Computed values

Formula; Space group; System; Functional; Remark; Surface energy [J/m²]
Ca3MoO6; P21/c; (112) surface; r2SCAN+rVV10; -; 1.21
CuPr2BaO5(1 1 0); P4/mbm; -; r2SCAN+rVV10; may be polar; 1.49
Co2GdSi2(1 0 3); I4/mmm; -; r2SCAN; -; 1.74
SnMgCu2Te4(0 0 1); I-42m; alternate slab termination; r2SCAN+rVV10; may be polar; 0.88
CuMnZr4(1 0 1); I422; -; r2SCAN; -; 1.74
tungsten digermanide(11-20); P6222; -; r2SCAN; -; 1.15
Au32SeS15(1 1 0); P-43m; -; r2SCAN; -; 0.45
hcp lanthanum(0001); -; -; r2SCAN; -; 0.67
InGd3O6(1 1 1); Ia-3; -; r2SCAN; -; 0.92
Sn2Cu2Nd(4 0 -1); C2/m; -; r2SCAN+rVV10; -; 0.95
InHg2Br(0 0 1); Cmcm; -; r2SCAN+rVV10; -; 0.31
AgGa3N20O56(1 1 0); P1; -; r2SCAN+rVV10; perhaps lowered by a distortion; 0.25
Ni3Co3Fe(21-30); P63/m; -; r2SCAN; -; 2.42
Pd7ScSi2(0 0 1); I4/mmm; -; r2SCAN; -; 1.60
Ga4CdP4S(11-20); R3m; -; r2SCAN; -; 0.78
Pd4Ag3; R-3m; (0001) surface; r2SCAN; -; 1.25
RuZr15O32(0 3 -2); P1; -; r2SCAN; may be polar; 1.27
In2BiTe3(1 0 5); Immm; -; r2SCAN; -; 0.23
YSb3Te6; P21/m; (10-2) surface; r2SCAN+rVV10; -; 0.28
defect chalcopyrite Al2HgSe4(1 0 1); -; -; r2SCAN+rVV10; -; 0.59
Cu9CaSi2(3 0 1); I41/amd; -; r2SCAN; -; 1.54
kappa-phase CoW4Hf9(10-11); -; spin-paired calculation; r2SCAN; -; 2.39
ZnCd2Hg2Se5(1 1 6); I-4m2; -; r2SCAN; -; 0.32
ZnMnTi2O6; R3; (10-14) surface; r2SCAN; -; 0.96